{"formula": "nickel(III) oxyhydroxide (NiO(OH))", "sg": "Cm, monoclinic", "xc": "r²SCAN+U+rVV10", "net moment [μB per atom]": 0.25}